Simulation summary

1. chalcopyrite magnesium germanium diarsenide, -1.2% (100) biaxial strain: DFT (PBEsol) calculated electronic band gap 0.72 eV
2. Mo1 Nb2 W1 (space group Fm-3m): DFT (PBEsol) calculated electronic band gap 0.00 eV
3. V4N3 (space group R-3m): PBEsol+DMFT calculated electronic band gap 0.00 eV
4. C4H9NO2Se (space group P-1), ε_[010] = +1%, uniaxial: DFT (LDA) calculated electronic band gap 3.76 eV
5. KNbO3 (space group Pm-3m): WC calculated electronic band gap 1.53 eV
6. Bi1 In2 La1 O6 (space group Pmn21): hybrid DFT (HSE06) calculated electronic band gap 4.08 eV
7. Al1 In2 N2 P1 (space group P3m1): hybrid DFT (HSE06) calculated electronic band gap 0.00 eV
8. C4H5N2O3P (space group P21/c), P = 4 GPa: M05-2X calculated electronic band gap 6.76 eV